Calculated properties

rev-vdW-DF2 predicts that Cs substituting for Ba (site 2 of 2) in Ba3ScNb2O9 in P-3m1 (1 in 6) (remark: doubtful: it includes the strain energy of another functional's geometry) has a substitution energy of 2.48 eV.
PBEsol predicts that Pb at the Hf position (PbHf) in ScHfN2 in P4/mmm, no. 123 (1-in-8 replacement) has a substitution energy of 7.46 eV.
MACE-MPA-0 (machine-learned potential) predicts that B substituting for C in Hf2Ru6C in Fm-3m (1 in 4) has a substitution energy of -0.25 eV.
r2SCAN gives Al at the Cu position (AlCu) in B2 PdCu in Pm-3m, no. 221 (1-in-16 replacement) a substitution energy of -2.75 eV.
HSE06 gives P at the Si position (PSi) (site 3 of 5) in ordered Ge0.375Si0.625 in P2/m, no. 10 (1-in-20 replacement) a substitution energy of 0.49 eV.
MACE-MPA-0 (machine-learned potential) predicts that O at the C position (OC) (4-fold site) in Zr2Al2Si2C5 in R-3m, no. 166 (1-in-15 replacement) has a substitution energy of -3.50 eV.
r2SCAN predicts that P at the S position (PS) (site 1 of 2) in AuAgS4 in P2/c, no. 13 (1-in-16 replacement) has a substitution energy of 0.63 eV.
PBEsol gives Zr at the Hf position (Zr_Hf) in HfNb3V2N6 in P3m1, no. 156 (1-in-4 replacement) a substitution energy of -0.04 eV.
PET-OMat-S (machine-learned potential) gives Ag at the Pt position (AgPt) in CoPt2Ni9 in P4/mmm, no. 123 (1-in-8 replacement) a substitution energy of 1.04 eV.
r²SCAN+SOC predicts that Si at the Ge position (SiGe) in Ti2PtNiGe2 in P-4m2, no. 115 (1-in-8 replacement) (remark: doubtful: it includes the strain energy of another functional's geometry) has a substitution energy of -0.24 eV.
MACE-MPA-0 (machine-learned potential) predicts that Ir at the Zr position (IrZr) in Zr2Si in I4/mcm, no. 140 (1-in-16 replacement) has a substitution energy of 0.66 eV.
LDA predicts that Si substituting for Ga in Mg9InGa2 in P4/mmm (1 in 8) (remark: doubtful: it includes the strain energy of another functional's geometry) has a substitution energy of 0.69 eV.
AM05 gives Ni at the Zn position (NiZn) in La2FeZnC in P4/mmm, no. 123 (1-in-6 replacement) (remark: doubtful: it includes the strain energy of another functional's geometry) a substitution energy of 1.26 eV.
r²SCAN+D3(BJ)-ATM gives F at the O position (FO) (4-fold site) in Ti3O4 in I4/mmm, no. 139 (1-in-20 replacement) a substitution energy of 0.85 eV.
PBEsol predicts that Pb at the Bi position (PbBi) in IrBiS in Pca21, no. 29 (1-in-8 replacement) has a substitution energy of 0.61 eV.
PBEsol gives Hf at the Ti position (HfTi) in Ti2Pt3Ni3 in Pmmm, no. 47 (1-in-8 replacement) a substitution energy of -0.31 eV.
optB88-vdW predicts that Au at the Co position (AuCo) in SrCo2Al9 in P6/mmm, no. 191 (1-in-4 replacement) (remark: doubtful: it includes the strain energy of another functional's geometry) has a substitution energy of 1.78 eV.
LDA predicts that H at the O position (H_O) in rutile VO2 in P42/mnm, no. 136 (1-in-16 replacement) (remark: doubtful: it includes the strain energy of another functional's geometry) has a substitution energy of 3.88 eV.
r²SCAN+D3(BJ)-ATM gives Ca at the Cd position (CaCd) in CdIn2O4 in I41/amd, no. 141 (1-in-4 replacement) a substitution energy of -3.97 eV.
AM05 gives Br at the C position (BrC) (site 5 of 5) in SiC in P3m1, no. 156 (1-in-20 replacement) (remark: doubtful: it includes the strain energy of another functional's geometry) a substitution energy of 4.88 eV.
MACE-MPA-0 (machine-learned potential) gives Rh substituting for Ni in B2 NiMn in Pm-3m (1 in 16) a substitution energy of -0.22 eV.
HSE06 gives Cr at the vanadium position (Cr_V) in Ta2Nb3VC3 in P3m1, no. 156 (1-in-4 replacement) a substitution energy of 2.15 eV.
optPBE-vdW predicts that Cd substituting for Pt in Pt2B in P63/mmc (1 in 16) (remark: doubtful: it includes the strain energy of another functional's geometry) has a substitution energy of 0.05 eV.
PBEsol predicts that Pb substituting for Ge (8-fold site) in Ca5Ge3 in I4/mcm (1 in 12) has a substitution energy of -0.13 eV.